Calculated properties

At the LAK on r2SCAN geometries level, an In atom (bonded to 6 O at 2.11 to 2.33 Å) in amorphous In-Ga-Zn-O (In:Ga:Zn = 4:2:3) (no defects, quench #1) (remark: such values missed their lab check, which had only other elements; a learned potential made the glass) shows a ¹¹⁵In quadrupole coupling C_Q (eQV_zz/h) of 181 MHz.

At the RPBE ΔSCF on r2SCAN+rVV10 geometries level, a surface Ru atom (bonded to 6 Al and 4 Ru, and to Cl and In of the adsorbate; 0.1 Å above the adsorbate-free surface's top heavy atom) beside reacted InCl3 (split into ClIn (on Ru) and 2 × Cl (on Al and Ru)) on pristine RuAl(110) (θ = 1.00 nm⁻²) (remark: its lab check passed, but had no case like this; other products may be lower) shows a Ru 3d5/2 core-level shift with respect to the substrate line of 0.12 eV.

According to rev-vdW-DF2, Sn on In's site beside a vacancy of Se in free-standing monolayer InSe (remark: a lower bound, as the guest's own compounds aren't counted; not checked against measurements) has an uncharged-defect formation energy (In-rich, μ_Sn from bulk α-Sn) of 1.58 eV and an uncharged-defect formation energy (Se-rich, μ_Sn from bulk α-Sn) of 1.58 eV.

According to optB88-vdW//rev-vdW-DF2, the decomposition of SiBr3Cl* into SiBr3* and Cl* over Si/Ti-terminated TiSi2(131) in the C54 phase (lattice constants ordered a < b < c) (remark: the same calculation in rev-vdW-DF2 missed its lab check; it probably has a faster way to split; only an estimate, as no saddle converged; a reactant or product has no intact minimum) has an apparent activation energy relative to the gas-phase reactant of -1.27 eV.

According to B2GP-PLYP-D3(BJ)//ωB97X-D3(BJ), cleavage of the InCl2–SiH3O bond in gas-phase InCl2(OSiH3) (remark: not checked against measurements) has a ΔE_diss(0 K) of 3.73 eV.

At the r2SCAN ΔSCF on r2SCAN+rVV10 geometries level, an N atom (in C4H12N2Si; bonded to 2 C and Si) of reacted SiH2(NMe2)2 (split into C4H12N2Si (on O and Ru) and 2 × H (on Ru)) on (2×2)-O_hcp/Ru(0001) at θ_O = 0.25 (θ = 0.99 nm⁻²) (remark: not checked against measurements; other products may be lower) shows a core-level N 1s binding-energy shift (relative to N bonded to 2 C and Si in gaseous SiH2(NMe2)2, after adding the adsorbate-free surface's work function) of -0.75 eV, an initial-state part of the N 1s shift (relative to N bonded to 2 C and Si in gaseous SiH2(NMe2)2, after adding the adsorbate-free surface's work function) of 1.14 eV and a final-state (screening) part of the N 1s shift (relative to N bonded to 2 C and Si in gaseous SiH2(NMe2)2, after adding the adsorbate-free surface's work function) of -1.89 eV.

At the optB88-vdW//rev-vdW-DF2 level, Mo(HCl)(NH2)Cl4 adsorbed on Mo/N-terminated β-Mo2N(001) (remark: the same calculation in rev-vdW-DF2 missed its lab check; some starts fell apart, so it may be short-lived) shows an energy of formation from Mo(s), HCl(g), NH3(g) and H2(g) of -5.08 eV.

According to GGA-PBEsol, perovskite LaLuO3 ((001) film at -3% biaxial strain, space group P21/m, pseudocubic axes a ≤ b, single domain at 0 K and fixed strain) (remark: not checked against measurements) has a mean zero-frequency dielectric permittivity ε(0) of 32.9, a total (electronic + ionic) out-of-plane dielectric constant of 37.3, a static dielectric constant ε0 in the a direction of 22.1, a static dielectric constant along b of 39.4 and a static εr along c of 37.2.